Calculated properties

BaSrMgReO6 (space group F-43m) was studied in r2SCAN, where its electronic density of states near the Fermi level (within about 0.2 eV) equals 0.359 states/eV per atom, its electron spin polarization in an energy window around EF equals 99.45 % and its maximum atom-resolved spin moment equals 0.818 Bohr magnetons.

HgBaBi (space group P-6m2) was studied in PBE, where its electronic density of states near the Fermi level (within about 0.2 eV) equals 0.903 states/eV per atom and its average electron speed at the Fermi level equals 3.582 10⁵ m/s.

bcc iron (space group Im-3m) ((111) biaxial strain, ε = +3%) was studied in WC, where its electronic density of states near the Fermi level (within about 0.2 eV) equals 0.933 states/eV per atom, its average electron speed at the Fermi level equals 4.091 10⁵ m/s, its electron spin polarization in an energy window around EF equals 44.30 % and its maximum atom-resolved spin moment equals 2.161 Bohr magnetons. Measurements on unstrained Fe (Im-3m) find an ordered moment of 2.18 μB (for Fe, spin moment, 3d plus 4s, neutron diffraction).

Ga3NAs2 (space group P3m1) was studied in SCAN, where its electronic density of states near the Fermi level (within about 0.2 eV) equals 0.092 states/eV per atom.